DFT results

Formula & Symmetry & Case & Method & Result \\
\hline
Si₁₃C₁₂N & #146 & - & r2SCAN & width of the transparency window above the lowest plasmon 1.71 eV; hyperbolic bandwidth 0.00 eV; chroma √(a*² + b*²) 11; L* 43; a* -2; b* color value (+ yellow, − blue) -11 \\
Ba₂NiMoO₆ & #225 & temperature: 300 & Boltzmann equation in PET-OMat, on a structure that the potential relaxed and DFT didn't & coherence (tunnelling) conductivity normalised to total κ_L at 300 K (BTE, MLIP force constants) 5.12 %; proportion of heat-carrying phonon scattering due to 4-phonon interactions at 300 K (Peierls-Boltzmann equation, machine-learning force field) 8.8 %; mean free path above which phonons carry half of the heat at 300 K (Boltzmann transport, machine-learned potential) 25.8 nm; BTE-calculated a-axis lattice thermal conductivity κ_L at T = 300 K using a machine learning potential (MLP) 5.60 W/m·K; BTE-calculated LTC along the b axis at 300 K using a machine-learning force field (MLFF) 5.60 W/m·K; MLIP-based BTE lattice thermal conductivity along c at 300 K 5.60 W/m·K \\
Sr3PbSeS3 & P4/mmm & - & G0W0 from r2SCAN & G₀W₀ valence-band complexity factor 0.9; G0W0 hole effective mass along the lightest direction 0.11 m_e; G0W0 hole effective mass along the heaviest direction 0.21 m_e; assured Fermi surface complexity factor for holes from G0W0 0.9; assured m*_DOS,h (G₀W₀) 0.16 m_e \\
NaGaGeSe₄ & #82 & - & r2SCAN+rVV10 & ρ 4.31 g cm⁻³; formation energy with respect to competing phases 15 meV atom⁻¹; cohesive energy E_c 3.42 eV per atom \\
ZrMo₈O₂₆ & #2 & - & rev-vdW-DF2 & E_form -2.14 eV per atom \\
Ba2TiSiN4 & Pca21 & - & r2SCAN & magnetic moment per atom 0.00 μB/atom \\
CsMoBr₄ & #160 & - & HSE06 & calculated band gap 2.84 eV \\
Ba₂ScPaO₆ & #12 & - & LDA & ρ 7.23 g cm⁻³; formation energy with respect to competing phases -60 meV atom⁻¹ \\